Computed values

Cu1 F1 O3 Sb1 (space group P-1, No. 2)
functional: r²SCAN
specific heat at constant volume at 298 K: 0.456 kJ/(kg K)

B1 F1 S1 (space group P2_1/m, No. 11)
functional: r2SCAN+rVV10
specific heat at constant volume at 298 K: 0.841 kJ/(kg K)

Ca2MgSb2 (space group Cmc21)
functional: r2SCAN+rVV10
specific heat at constant volume at 298 K: 0.341 kJ/(kg K)

Cu2 Te4 W1 (space group P-42m, No. 111)
functional: r2SCAN+rVV10
specific heat at constant volume at 298 K: 0.204 kJ/(kg K)

Li3RuO4 (space group P2/c)
functional: r²SCAN
specific heat at constant volume at 298 K: 0.809 kJ/(kg K)

F9 K5 Th1 (space group Cmc2_1, No. 36)
functional: r²SCAN
specific heat at constant volume at 298 K: 0.575 kJ/(kg K)

Al2CrS4 (space group I-4)
functional: r²SCAN
specific heat at constant volume at 298 K: 0.637 kJ/(kg K)

Ni1 O9 Se3 Sr2 (space group P-1, No. 2)
functional: r2SCAN+U
specific heat at constant volume at 298 K: 0.475 kJ/(kg K)